an isolated pair of neutral Cs and Au atoms, lowest electronic state found, head-on collision, by centre-of-mass energy by scalar-relativistic ωB97M-V (remark: not checked against measurements) → minimum approach distance at an energy of 1000 eV 0.780 Å, minimum approach distance at an energy of 3000 eV 0.573 Å
free pair of neutral cobalt and osmium atoms, lowest-energy electronic solution found, head-on encounter, energy as ECM by scalar-relativistic r²SCAN (remark: not checked against measurements; r2SCAN's free Co atom has a configuration that isn't the lowest in CCSD(T); lacks spin-orbit coupling, which matters here) → minimum approach distance at an energy of 1 eV 1.657 Å, minimum approach distance at an energy of 3 eV 1.593 Å, minimum approach distance at an energy of 10 eV 1.457 Å, minimum approach distance at an energy of 30 eV 1.274 Å, minimum approach distance at an energy of 100 eV 1.056 Å